Simulation summary

Calculations on Sc<sub>3</sub>IrGa<sub>3</sub>Ge<sub>2</sub> in P-62m with r2SCAN meta-GGA yield an electrons per atom (filled shells, Ga 4p) of 2.3, a band centre from the Fermi level (filled shells, Ga 4p) of -4.36 eV, an electrons per atom (filled shells, Ge 4s) of 1.3, a band centre from the Fermi level (filled shells, Ge 4s) of -9.55 eV, an electrons per atom (filled shells, Ge 4p) of 3.2 and a band centre from the Fermi level (filled shells, Ge 4p) of -3.60 eV.
Calculations on Ni<sub>7</sub>Ga in Fm-3m with r2SCAN meta-GGA yield an electrons per atom (filled shells, Ni 3d) of 8.8, a band centre from the Fermi level (filled shells, Ni 3d) of -2.20 eV, an electrons per atom (filled shells, Ga 4s) of 1.3, a band centre from the Fermi level (filled shells, Ga 4s) of -7.89 eV, an electrons per atom (filled shells, Ga 4p) of 2.7 and a band centre from the Fermi level (filled shells, Ga 4p) of -4.59 eV.
Calculations on Sr<sub>2</sub>PdAgN in P4/mmm with r2SCAN meta-GGA yield an electrons per atom (filled shells, Pd 4d) of 9.0, a band centre from the Fermi level (filled shells, Pd 4d) of -3.28 eV, an electrons per atom (filled shells, Ag 4d) of 9.9, a band centre from the Fermi level (filled shells, Ag 4d) of -5.13 eV, an electrons per atom (filled shells, N 2p) of 4.5 and a band centre from the Fermi level (filled shells, N 2p) of -3.23 eV.
With r2SCAN meta-GGA, we obtain for La<sub>2</sub>B<sub>3</sub>C<sub>2</sub> in Cmmm an electrons per atom (filled shells, C 2p) of 3.4 and a band centre from the Fermi level (filled shells, C 2p) of -4.44 eV.
Calculations on HfCoAs in Pnma with r2SCAN meta-GGA yield an electrons per atom (filled shells, Hf 5d) of 3.3, a band centre from the Fermi level (filled shells, Hf 5d) of -3.25 eV, an electrons per atom (filled shells, Co 3d) of 8.0, a band centre from the Fermi level (filled shells, Co 3d) of -1.84 eV, an electrons per atom (filled shells, As 4s) of 1.4 and a band centre from the Fermi level (filled shells, As 4s) of -12.89 eV.
With r2SCAN+U+rVV10, we obtain for CuClF in Pmmn an electrons per atom (filled shells, Cu 3d) of 9.2, a band centre from the valence band top (filled shells, Cu 3d) of -3.07 eV, an electrons per atom (filled shells, Cl 3p) of 5.4, a band centre from the valence band top (filled shells, Cl 3p) of -1.75 eV, an electrons per atom (filled shells, F 2p) of 5.7 and a band centre from the valence band top (filled shells, F 2p) of -3.91 eV.
With r2SCAN+rVV10, we obtain for TlHgCdCl5 in C2/c an electrons per atom (filled shells, Tl 6s) of 2.0, a band centre from the valence band top (filled shells, Tl 6s) of -2.59 eV, an electrons per atom (filled shells, Tl 6p) of 0.7, an electrons per atom (filled shells, Hg 5d) of 10, a band centre from the valence band top (filled shells, Hg 5d) of -5.37 eV and an electrons per atom (filled shells, Cd 4d) of 10.
Calculations on HfTi<sub>6</sub>Sn<sub>6</sub> in P6/mmm with r2SCAN meta-GGA yield an electrons per atom (filled shells, Hf 5d) of 3.1, a band centre from the Fermi level (filled shells, Hf 5d) of -1.80 eV, an electrons per atom (filled shells, Ti 3d) of 3.0, a band centre from the Fermi level (filled shells, Ti 3d) of -1.55 eV, an electrons per atom (filled shells, Sn 5s) of 1.4 and a band centre from the Fermi level (filled shells, Sn 5s) of -7.57 eV.
Calculations on Na<sub>2</sub>Ag<sub>2</sub>ThTe<sub>4</sub> in C2/m with r2SCAN+rVV10 yield an electrons per atom (filled shells, Ag 4d) of 9.9, a band centre from the valence band top (filled shells, Ag 4d) of -4.31 eV, an electrons per atom (filled shells, Th 6d) of 2.5, an electrons per atom (filled shells, Th 5f) of 0.6, a band centre from the valence band top (filled shells, Th 5f) of -1.46 eV and an electrons per atom (filled shells, Te 5s) of 1.8.
Calculations on C5H7N3OS2 in P-1 with r2SCAN+rVV10 yield an electrons per atom (filled shells, N 2p) of 3.4, a band centre from the valence band top (filled shells, N 2p) of -5.14 eV, an electrons per atom (filled shells, S 3p) of 3.8 and a band centre from the valence band top (filled shells, S 3p) of -3.74 eV.
With r2SCAN meta-GGA, we obtain for Ba2Ag4ZnGa3 in P-4m2 an electrons per atom (filled shells, Ba 5p) of 6.0, a band centre from the Fermi level (filled shells, Ba 5p) of -13.70 eV, an electrons per atom (filled shells, Ag 4d) of 9.8, a band centre from the Fermi level (filled shells, Ag 4d) of -5.12 eV, an electrons per atom (filled shells, Zn 3d) of 10 and a band centre from the Fermi level (filled shells, Zn 3d) of -7.54 eV.
Calculations on Sr<sub>2</sub>AuGa<sub>3</sub>Sn<sub>4</sub> in P-4m2 with r2SCAN meta-GGA yield an electrons per atom (filled shells, Sn 5s) of 1.4, a band centre from the Fermi level (filled shells, Sn 5s) of -7.47 eV, an electrons per atom (filled shells, Sn 5p) of 2.9 and a band centre from the Fermi level (filled shells, Sn 5p) of -3.18 eV.
Calculations on K2MgZrMo4O16 in C2/m with r2SCAN meta-GGA yield an electrons per atom (filled shells, O 2p) of 4.8 and a band centre from the valence band top (filled shells, O 2p) of -1.94 eV.
Calculations on Zr6GeTe2 in P-62m with r2SCAN meta-GGA yield an electrons per atom (filled shells, Te 5s) of 1.6, a band centre from the Fermi level (filled shells, Te 5s) of -13.36 eV, an electrons per atom (filled shells, Te 5p) of 4.2 and a band centre from the Fermi level (filled shells, Te 5p) of -5.32 eV.
Calculations on C<sub>13</sub>HF<sub>9</sub>N<sub>2</sub> in P-1 with r2SCAN+rVV10 yield an electrons per atom (filled shells, C 2p) of 2.3, a band centre from the valence band top (filled shells, C 2p) of -5.99 eV, an electrons per atom (filled shells, H 1s) of 0.4, a band centre from the valence band top (filled shells, H 1s) of -8.49 eV, an electrons per atom (filled shells, N 2p) of 3.3 and a band centre from the valence band top (filled shells, N 2p) of -5.29 eV.
With r2SCAN+rVV10, we obtain for Y<sub>4</sub>GaTe<sub>2</sub>S in P2/m an electrons per atom (filled shells, Y 4d) of 2.1, a band centre from the Fermi level (filled shells, Y 4d) of -2.96 eV, an electrons per atom (filled shells, Ga 4s) of 1.2, a band centre from the Fermi level (filled shells, Ga 4s) of -6.17 eV, an electrons per atom (filled shells, Ga 4p) of 2.6 and a band centre from the Fermi level (filled shells, Ga 4p) of -1.27 eV.